With r2SCAN+U, we obtain for triclinic lithium cobalt oxide (Li3CoO3) [P-1] a me* at 23° from [101] of 5.8 m0 and a me* at 23° from [110] of 18 m0.
With r2SCAN meta-GGA, we obtain for monoclinic cesium yttrium plutonium oxide (Cs2YPu3O12) [C2/m] an electron effective mass at 21° from the normal to the ab plane of 2.4 m0, an electron effective mass along the b axis of 8.5 m0 and a me* along [10−1] of 30 m0.
Calculations on NiCr2Ti3(PO4)6 [P1] with r2SCAN+U yield a me* at 19° from [1−1−1] of 14 m0 and a me* at 26° from [111] of 37 m0.
With r2SCAN meta-GGA, we obtain for monoclinic Cd2HgO2Cl2 [C2/m] an electron effective mass me* at 6° from a of 0.24 m0, an electron effective mass along the b axis of 0.42 m0 and an electron effective mass at 6° from the normal to the ab plane of 0.44 m0.
Calculations on monoclinic Y2CaTe2Se2 [P2/m] with r2SCAN+rVV10 yield an electron effective mass along the b axis of 0.33 m0, a me* at 6° from [101] of 0.34 m0 and a me* at 6° from [10−1] of 0.65 m0.
With r2SCAN+rVV10, we obtain for BaSn2Cl6 [C2/m] an electron effective mass along the b axis of 0.26 m0 and an electron effective mass along the a axis of 1.1 m0.
Calculations on tetragonal γ-lithium metaaluminate with r2SCAN meta-GGA yield a me* in the ab plane of 0.49 m0 and an electron effective mass along c of 0.52 m0.
With r2SCAN meta-GGA, we obtain for tetragonal magnesium scandium selenide (MgSc2Se4) [I-42d] a me* in the ab plane of 1.4 m0 and an electron effective mass along c of 0.56 m0.
With r2SCAN+rVV10, we obtain for triclinic C14H16FN5O3 [P-1] an electron effective mass me* at 3° from a of 1.6 m0, a me* at 20° from [1−1−1] of 10 m0 and an electron effective mass at 12° from the normal to the ac plane of 36 m0.
Calculations on orthorhombic lanthanum molybdenum oxide (La2Mo2O7) [Pnnm] with r2SCAN+U yield an electron effective mass along c of 0.81 m0 and an electron effective mass along the a axis of 1.2 m0.
With r2SCAN+U, we obtain for hexagonal barium manganese zirconium oxide (Ba3Mn2ZrO9) [P63/mmc] a me* in the ab plane of 18 m0 and an electron effective mass along c of 22 m0.
Calculations on trigonal Mn3SBr7 [P3] with r2SCAN+U+rVV10 yield a me* in the ab plane of 2.6 m0 and an electron effective mass along c of 2.7 m0.
Calculations on BaSmCuO2(BO3) [P4bm] with r2SCAN meta-GGA yield a me* in the ab plane of 0.68 m0 and an electron effective mass along c of 38 m0.
Calculations on orthorhombic cesium lanthanum zinc selenide (CsLaZnSe3) [Cmcm] with r2SCAN+rVV10 yield an electron effective mass along the a axis of 0.26 m0, an electron effective mass along c of 0.39 m0 and an electron effective mass along the b axis of 0.99 m0.
Calculations on orthorhombic thallium lead iodide (Tl4PbI6) [Pbam] with r2SCAN+rVV10 yield an electron effective mass along c of 0.30 m0, an electron effective mass along the a axis of 0.35 m0 and an electron effective mass along the b axis of 0.54 m0.
Calculations on triclinic PdSe2Br6 [P-1] with r2SCAN+rVV10 yield a me* at 12° from c of 0.93 m0, a me* at 30° from [111] of 2.8 m0 and a me* at 14° from [1−10] of 4.4 m0.